First-principles data

compound	symmetry	system	method	result
β-Sr2SiO4(10-1)	-	-	r²SCAN	ionisation energy I at the semilocal level 5.64 eV; electron affinity Eea calculated with a semilocal XC functional 0.28 eV
Ba2Rh3	Cmce	(010) surface	RPBE	DFT-RPBE adsorption energy E_ads of H -0.536 eV
Ga2BiTe	I41/amd	-	HSE06	HSE06 bulk modulus 54 GPa; shear modulus (HSE06) 24 GPa; Young's modulus calculated with HSE06 62 GPa
Zn2Ge2AsP3	C2, #5	-	HSE06	average volume per atom 20.7 A^3/atom
Sb4Te2S	R-3m, #166	-	r2SCAN+D4	density ρ 5.97 g/cm3; E_compound − E_competing phases 15 meV per atom; Fermi-level density of states 0.01 per eV per atom
MgZrO3	R-3, #148	-	G₀W₀@r2SCAN, before the exciton	calculated G₀W₀ quasiparticle gap (excitonic effects neglected) 7.03 eV
ScZr5N4	C2/m, #12	dilute B impurity	r²SCAN	enthalpy of solution of B -1.04 eV; enthalpy of dissolution per B atom at saturation 0.47 eV; relaxation volume of the B solute 5.2 Å3
AgCuCdSiSe4	Pc, #7	-	a learned potential, on slabs that it relaxed and DFT didn't	Wulff-averaged surface energy from slabs optimized by a machine learning interatomic potential without DFT relaxation 0.41 J/m2; area fraction of the dominant facet family in the Wulff shape (MLIP-relaxed slabs, no DFT relaxation) 42 %; flatness of the Wulff polyhedron based on surface slabs relaxed only with a machine-learned force field 1.543; equilibrium morphology elongation (slabs optimised with an ML potential, not with DFT) 1.44; sphericity of the equilibrium crystal shape from slabs relaxed with a machine-learning potential rather than DFT 0.85
Ti3SiN2	P63/mmc, #194	Zn_i center	r²SCAN	single-atom zinc binding energy in the host -2.07 eV; intercalation voltage for one added Zn atom -1.04 V; effective volume of one added zinc atom 13.0 Å3; ΔM_tot of the cell on adding one Zn atom 0.00 μ_B
Cd5Se4S	I-4	-	derived from HSE06, and from the study of doping limits (r2SCAN, against HSE06's band edges)	Fermi energy range ΔEF between the two doping limits 2.67 eV
TiTa2B2(001)	P4/mbm, #127	-	r²SCAN	surface energy γ 3.46 J/m2
HfIr	P21/m	(001) surface	r²SCAN	WF 4.14 eV